Computed values

Q: What does full matrix elements in PBEsol, on HSE06's bands give for chalcopyrite MgSnP<sub>2</sub>?
A: The hole mobility from full matrix elements is 140 cm²/(V s).

Q: What does HSE06+D3 give for Ho2S3 [Pnma] (remark: 4f moments left out)?
A: The net moment is 0.00 μB per atom.

Task: estimate the r2SCAN meta-GGA result for orthorhombic bismuth tantalate.
Answer: net moment 0.00 μB per atom

Q: What does HSE06+D3 give for orthorhombic Na<sub>2</sub>PdO<sub>2</sub> [Cmc2<sub>1</sub>, orthorhombic]?
A: The volume is 12.2 Å³ per atom.

Q: What does HSE06 hybrid DFT give for KCu2NbSe4 [Ama2]?
A: The calculated least direct gap is 2.29 eV.

Q: What does r2SCAN meta-GGA give for orthorhombic Ca<sub>2</sub>AgSi<sub>3</sub> [Fmmm, orthorhombic]?
A: The phonon-limited resistivity at 300 K along the best direction in r2SCAN, with any correction for spin-orbit coupling is 31.10 μΩ cm.

Q: What does r2SCAN meta-GGA give for orthorhombic Cu<sub>2</sub>SiSe<sub>2</sub>S [Cmc2<sub>1</sub>, orthorhombic]?
A: The net moment is 0.00 μB per atom.

Task: estimate the HSE06 hybrid DFT result for monoclinic Cd<sub>3</sub>Se<sub>2</sub>S [Cc, monoclinic].
Answer: calculated least direct gap 1.64 eV, density 5.26 g/cm³ and energy above competing phases 4 meV/atom

Q: What does r2SCAN meta-GGA give for hexagonal RbY<sub>3</sub>S<sub>4</sub> [P6<sub>3</sub>/mmc, hexagonal]?
A: The shear modulus is 35 GPa and the Young's modulus is 89 GPa.

Task: estimate the r2SCAN meta-GGA result for rhombohedral NiPtF<sub>6</sub> [R-3, rhombohedral] (remark: the magnetic order is undecided).
Answer: largest atomic moment 1.70 μB, magnetisation 0.25 T and lead of parallel spins over the best other order 5 meV per magnetic atom
In the lab, it shows a saturation moment per atom of 0.136 μB (LiSbF6 type, 4.2 K, magnetization vs 1/H).

Task: estimate the r2SCAN meta-GGA result for a (101)-oriented surface of tetragonal NdAlGe [I4<sub>1</sub>md, tetragonal].
Answer: surface energy 1.16 J/m²

Q: What does r2SCAN+U give for orthorhombic CaCo<sub>2</sub>Mn<sub>2</sub>O<sub>8</sub> [Imm2, orthorhombic]?
A: The free path beyond which half of the heat is carried at 300 K by the Boltzmann equation in r2SCAN+U is 46.2 nm and the share of the heat-carrying phonons' scattering that is by four-phonon collisions at 300 K by the Boltzmann equation in r2SCAN+U is 3.0 %.

Q: What does r2SCAN+rVV10 give for a (112)-oriented surface of monoclinic Cu<sub>2</sub>Te<sub>3</sub> [C2/m, monoclinic]?
A: The work function is 5.00 eV.

Q: What does r2SCAN meta-GGA give for tetragonal Zn<sub>2</sub>TlSb<sub>2</sub> [I4cm, tetragonal]?
A: The volume is 26.3 Å³ per atom.

Q: What does DFT (PBEsol) give for theta-Ni2Si [P63/mmc]?
A: The shear modulus is 67 GPa and the Young's modulus is 184 GPa.
As measured, Ni2Si (Pnma) has a Young's modulus of 160.88 GPa.

Task: estimate the r2SCAN meta-GGA result for BaMg2(PO4)2 [R-3].
Answer: electronic permittivity by r2SCAN 2.74